First-principles data

According to PBEsol+DMFT, AgNi2Co3 in P4/mmm has a maximum dynamically screened moment of a d shell in the paramagnetic state of 1.452 μB, a max. instantaneous d moment of 1.808 μB and a mass enhancement m*/m of 3.824.
According to r²SCAN, orthorhombic ZnCd<sub>2</sub>S<sub>2</sub>Te in Imm2, #44 has a lowest zone-center optical phonon frequency (negative if imaginary) of 44.18 cm-1, a directionally averaged lattice thermal conductivity κ<sub>L</sub> at room temperature of 6.522 W m⁻¹ K⁻¹ and an average lattice thermal conductivity of the isotopically pure crystal at room temperature of 6.724 W m⁻¹ K⁻¹.
At the HISS level, LaScNi2Sn2 in P-3m1 shows a single-crystal elastic constant C33 of 146.2 GPa, a single-crystal elastic constant C44 of 50.59 GPa, a Poisson's ratio (Voigt–Reuss–Hill average) of 0.269, a longitudinal sound speed in the polycrystalline material of 4.794 km s⁻¹, a transverse acoustic velocity v<sub>T</sub> in polycrystalline form of 2.696 km s⁻¹ and an elastic Debye temperature θ<sub>D</sub> of 325.0 K.
At the DD-r2SCANH level, monoclinic Na<sub>3</sub>Fr<sub>2</sub>Cl<sub>5</sub> in C2/m, #12 shows a computed lowest direct bandgap of 7.844 eV.
According to TASK, triclinic PCl<sub>2</sub>Br in P1, #1 has a hole effective mass m<sub>h</sub>* harmonically averaged over directions of 0.721 m_0.
At the PET-OMat-S (machine-learned potential) level, Ta2Ru in I4/mcm shows a formation energy from the elements of -0.10 eV atom⁻¹.
At the MACE-MPA-0 (machine-learned potential) level, orthorhombic NiSi in Immm, #71 (remark: doubtful: it relaxed to a cell whose proportions differ from the given one's by over 8%) shows a lowest zone-center optical phonon frequency (negative if imaginary) of -35.25 cm-1.
At the PET-OMat-S (machine-learned potential) level, hexagonal WRuP<sub>2</sub> in P6<sub>3</sub>/mmc, #194 shows a G<sub>VRH</sub> of 56.03 GPa, an aggregate Young's modulus Y (VRH) of 154.5 GPa, a single-crystal elastic constant C11 of 233.7 GPa, a single-crystal elastic constant C12 of 214.2 GPa, a single-crystal elastic constant C13 of 149.0 GPa and a single-crystal elastic constant C33 of 444.4 GPa.